Simulation summary

[HSE06] CuF₃, neutral Cu monovacancy (VCu) in a sheet, periodic cell with 32 atoms (remark: doubtful: two programs disagree under PBEsol): calculated energy gap between occupied and unoccupied states = 2.557 eV, total spin moment ms of the cell = 11 Bohr magnetons, max. atomic spin moment ms = 1.283 Bohr magnetons
[r2SCAN+D3(BJ)] KMgSbCl6 (space group P312), (11-20) surface, 13.4 Å film: surface energy γ = 0.25 J/m²